Relaxed structures from a DFT study of Y on Ge's site next to interstitial H in GeO2 (P3121)

They can include metastable forms, forms that only their symmetry keeps from distorting, and reference structures, such as a clean host or a free molecule. Many lattices were held, and may come from another functional. Learned potentials proposed many of the starting structures, and made any amorphous part.

A supercell with the defect (23 Ge, 1 H, 48 O and 1 Y atoms), relaxed in r2SCAN:
73
Lattice="0 -8.6383 -5.6746 0 8.6383 -5.6746 9.9746 0 5.6746" pbc="T T T"
Ge 2.304 -0.057 -9.498
O 1.226 -1.372 -9.038
O 3.238 0.378 -8.079
O 0.777 -4 -8.011
Ge 1.383 -2.415 -7.615
Ge 3.844 1.933 -7.558
O 3.056 -2.584 -7.122
O 5.487 1.649 -7.031
O 0.487 1.725 -6.998
O 5.566 -1.774 -6.267
O 0.596 -1.658 -6.244
O 2.999 2.618 -6.184
Ge 3.903 -1.942 -5.727
Ge 6.279 2.403 -5.659
Ge 1.369 -6.31 -5.649
Ge 1.361 2.382 -5.626
O 5.575 3.961 -5.286
O 0.79 -4.737 -5.173
O 3.398 -0.345 -5.235
O 0.704 3.896 -5.09
O 8.164 0.108 -4.965
O 3.626 5.649 -4.353
O 1.262 -7.364 -4.257
O 3.738 -2.986 -4.33
O 1.252 1.254 -4.294
O 8.631 -3.131 -4.122
O 6.001 1.539 -4.149
Ge 2.35 -0.022 -3.864
Ge 4.572 4.262 -3.888
Ge 4.765 -4.277 -3.755
Ge 7.099 0.259 -3.637
O 1.421 -1.444 -3.485
O 6.193 -1.198 -3.253
O 3.556 2.974 -3.3
O 8.745 3.078 -3.254
O 3.743 -5.599 -3.24
O 5.863 -3.871 -2.459
O 5.581 4.612 -2.49
O 0.853 -3.913 -2.394
O 3.277 0.356 -2.423
O 8.019 0.567 -2.166
Ge 1.635 -2.377 -2.01
Ge 6.246 6.135 -2.023
Ge 6.429 -2.308 -1.913
Ge 3.841 1.927 -1.912
Ge 8.788 -6.774 -1.772
Ge 8.839 2.058 -1.835
O 3.306 -2.664 -1.537
O 8.079 -2.517 -1.378
O 5.486 1.701 -1.362
O 7.878 5.665 -1.446
O 0.458 1.594 -1.271
H 7.842 4.73 -1.132
O 0.951 -1.567 -0.676
O 7.929 2.893 -0.563
O 7.914 -5.924 -0.516
O 5.625 -1.704 -0.47
O 3.002 2.572 -0.522
Ge 3.942 -1.943 -0.064
Ge 8.939 -1.89 0.006
Ge 6.335 2.382 0.01
Y 9.005 6.952 0.093
O 3.379 -0.385 0.508
O 5.675 3.914 0.492
O 8.382 -0.34 0.6
O 8.801 -2.96 1.389
O 6.288 1.306 1.394
Ge 9.822 -4.283 1.897
Ge 7.29 -0.023 1.924
Ge 9.664 4.232 2
O 6.268 -1.393 2.317
O 8.758 2.79 2.424
O 8.152 0.279 3.438

A supercell with the defect (23 Ge, 1 H, 48 O and 1 Y atoms), relaxed in HSE06:
73
Lattice="0 -8.6383 -5.6746 0 8.6383 -5.6746 9.9746 0 5.6746" pbc="T T T"
Ge 2.308 -0.062 -9.494
O 1.25 -1.369 -9.016
O 3.245 0.395 -8.099
O 0.788 -3.987 -8.017
Ge 1.385 -2.414 -7.608
Ge 3.841 1.934 -7.562
O 3.04 -2.579 -7.098
O 0.458 1.734 -6.98
O 5.467 1.652 -7.02
O 5.547 -1.781 -6.283
O 0.572 -1.676 -6.257
O 2.976 2.603 -6.206
Ge 3.902 -1.951 -5.722
Ge 6.273 2.383 -5.658
Ge 1.364 -6.327 -5.65
Ge 1.357 2.371 -5.629
O 5.578 3.93 -5.272
O 0.794 -4.768 -5.157
O 3.401 -0.368 -5.223
O 0.715 3.871 -5.07
O 8.158 0.064 -4.961
O 3.636 5.624 -4.37
O 1.277 -7.382 -4.271
O 3.758 -2.996 -4.34
O 1.274 1.24 -4.313
O 6.017 1.512 -4.164
O 8.665 -3.139 -4.12
Ge 2.361 -0.025 -3.866
Ge 4.58 4.256 -3.89
Ge 4.769 -4.279 -3.752
Ge 7.105 0.244 -3.64
O 1.441 -1.436 -3.478
O 3.583 2.976 -3.289
O 3.76 -5.591 -3.225
O 6.206 -1.196 -3.228
O 8.763 3.083 -3.244
O 5.849 -3.853 -2.463
O 5.577 4.64 -2.509
O 0.848 -3.894 -2.412
O 3.28 0.371 -2.44
O 8.015 0.586 -2.184
Ge 1.62 -2.371 -2.013
Ge 6.236 6.149 -2.031
Ge 6.418 -2.309 -1.903
Ge 3.838 1.927 -1.913
Ge 8.785 -6.773 -1.776
Ge 8.829 2.064 -1.838
O 3.275 -2.655 -1.526
O 8.052 -2.519 -1.359
O 5.469 1.718 -1.351
O 7.853 5.672 -1.446
O 0.437 1.597 -1.255
H 7.822 4.734 -1.156
O 0.916 -1.574 -0.695
O 7.907 2.892 -0.586
O 7.897 -5.961 -0.521
O 5.597 -1.724 -0.476
O 2.98 2.551 -0.54
Ge 3.927 -1.959 -0.063
Ge 8.931 -1.906 0.003
Ge 6.331 2.383 0.005
Y 8.994 6.926 0.09
O 3.361 -0.419 0.517
O 5.678 3.897 0.513
O 8.375 -0.372 0.607
O 8.816 -2.982 1.368
O 6.312 1.299 1.367
Ge 9.828 -4.29 1.892
Ge 7.294 -0.022 1.915
Ge 9.686 4.229 2.008
O 6.277 -1.376 2.329
O 8.775 2.81 2.447
O 8.151 0.301 3.411

A supercell with the defect (23 Ge, 1 H, 48 O and 1 Y atoms), relaxed in PBEsol:
73
Lattice="0 -8.6383 -5.6746 0 8.6383 -5.6746 9.9746 0 5.6746" pbc="T T T"
Ge 2.302 -0.053 -9.496
O 1.219 -1.372 -9.041
O 3.24 0.371 -8.07
O 0.788 -4.009 -7.996
Ge 1.385 -2.411 -7.611
Ge 3.846 1.935 -7.559
O 3.065 -2.587 -7.128
O 5.498 1.644 -7.047
O 0.49 1.725 -7.001
O 5.574 -1.769 -6.263
O 0.604 -1.65 -6.232
O 3.011 2.625 -6.173
Ge 3.905 -1.939 -5.726
Ge 6.282 2.401 -5.664
Ge 1.371 -6.306 -5.648
Ge 1.365 2.383 -5.622
O 5.575 3.967 -5.3
O 0.801 -4.719 -5.185
O 3.404 -0.333 -5.242
O 0.712 3.908 -5.096
O 8.17 0.095 -4.974
O 3.73 -2.974 -4.316
O 1.243 1.256 -4.285
O 3.618 5.65 -4.343
O 1.255 -7.353 -4.244
O 8.646 -3.119 -4.114
O 5.999 1.543 -4.147
Ge 2.353 -0.022 -3.864
Ge 4.571 4.255 -3.893
Ge 4.764 -4.271 -3.749
Ge 7.109 0.263 -3.639
O 1.412 -1.444 -3.49
O 6.191 -1.195 -3.257
O 3.545 2.964 -3.311
O 8.748 3.075 -3.281
O 3.732 -5.596 -3.247
O 5.87 -3.876 -2.451
O 5.575 4.596 -2.484
O 0.853 -3.914 -2.382
O 3.278 0.345 -2.411
O 8.018 0.576 -2.155
Ge 1.629 -2.367 -2.002
Ge 6.246 6.125 -2.024
Ge 6.428 -2.301 -1.909
Ge 3.841 1.927 -1.911
Ge 8.792 -6.772 -1.774
Ge 8.843 2.077 -1.843
O 3.308 -2.663 -1.541
O 8.088 -2.519 -1.387
O 5.495 1.694 -1.372
O 7.871 5.635 -1.431
O 0.469 1.591 -1.281
H 7.825 4.677 -1.119
O 0.936 -1.564 -0.663
O 7.92 2.947 -0.587
O 7.925 -5.915 -0.511
O 5.63 -1.699 -0.456
O 3.014 2.577 -0.51
Ge 3.939 -1.944 -0.059
Ge 8.938 -1.886 0.006
Ge 6.332 2.393 0.004
Y 8.985 6.933 0.079
O 3.379 -0.375 0.503
O 5.67 3.93 0.483
O 8.383 -0.325 0.589
O 8.793 -2.949 1.401
O 6.291 1.32 1.397
Ge 9.83 -4.273 1.894
Ge 7.29 -0.022 1.923
Ge 9.676 4.236 2.006
O 6.267 -1.4 2.309
O 8.757 2.788 2.412
O 8.151 0.274 3.444

A supercell with the defect (23 Ge, 1 H, 48 O and 1 Y atoms), relaxed in RPBE:
73
Lattice="0 -8.6383 -5.6746 0 8.6383 -5.6746 9.9746 0 5.6746" pbc="T T T"
Ge 2.295 -0.043 -9.493
O 1.181 -1.365 -9.056
O 0.781 -4.026 -7.998
O 3.245 0.347 -8.048
Ge 1.38 -2.414 -7.615
Ge 3.859 1.929 -7.556
O 3.078 -2.593 -7.142
O 5.527 1.637 -7.048
O 0.531 1.7 -7.026
O 5.594 -1.741 -6.238
O 0.616 -1.623 -6.226
O 3.036 2.658 -6.165
Ge 3.904 -1.924 -5.723
Ge 6.305 2.426 -5.661
Ge 1.383 -6.279 -5.644
Ge 1.372 2.405 -5.63
O 5.606 4.009 -5.294
O 0.803 -4.68 -5.186
O 3.401 -0.305 -5.234
O 0.712 3.948 -5.121
O 8.173 0.133 -4.992
O 3.699 -2.982 -4.318
O 1.212 1.281 -4.273
O 3.603 5.671 -4.334
O 1.231 -7.335 -4.232
O 8.596 -3.119 -4.118
O 5.985 1.556 -4.14
Ge 2.326 -0.01 -3.853
Ge 4.572 4.271 -3.886
Ge 4.758 -4.28 -3.762
Ge 7.098 0.256 -3.649
O 1.369 -1.439 -3.487
O 3.712 -5.615 -3.268
O 6.169 -1.218 -3.292
O 3.526 2.977 -3.309
O 8.715 3.057 -3.284
O 5.592 4.583 -2.462
O 0.839 -3.935 -2.359
O 5.878 -3.913 -2.447
O 3.27 0.337 -2.392
O 8.048 0.515 -2.162
Ge 1.631 -2.376 -1.997
Ge 6.251 6.134 -2.011
Ge 6.436 -2.317 -1.923
Ge 3.847 1.931 -1.903
Ge 8.808 -6.775 -1.776
Ge 8.859 2.037 -1.844
O 3.324 -2.681 -1.545
O 8.108 -2.54 -1.398
O 5.513 1.664 -1.371
O 7.911 5.665 -1.445
O 0.504 1.591 -1.298
H 7.866 4.727 -1.123
O 0.976 -1.537 -0.648
O 7.957 -5.87 -0.513
O 5.651 -1.668 -0.466
O 3.041 2.621 -0.492
O 7.965 2.897 -0.549
Ge 3.949 -1.92 -0.063
Ge 8.936 -1.874 0.009
Ge 6.345 2.385 0.014
Y 9.02 6.963 0.103
O 3.403 -0.332 0.506
O 5.689 3.95 0.463
O 8.385 -0.294 0.587
O 8.752 -2.943 1.412
O 6.247 1.323 1.43
Ge 9.804 -4.274 1.902
Ge 7.28 -0.018 1.934
Ge 9.65 4.237 1.993
O 6.229 -1.395 2.306
O 8.732 2.772 2.388
O 8.173 0.246 3.461
